First-principles data

a-InGaZnO4 (low density, 5.53 g/cc), 24 Zn atoms, quenched sample no. 4, free of defects by HSE06 on r²SCAN geometries (remark: such values missed their lab check; a learned potential made the glass) => mean size of the quadrupole coupling C_Q of ⁶⁷Zn (over all) 23.9 MHz, mean size of the quadrupole coupling C_Q of ⁶⁷Zn (over the 22 bonded to 4 O) 24.4 MHz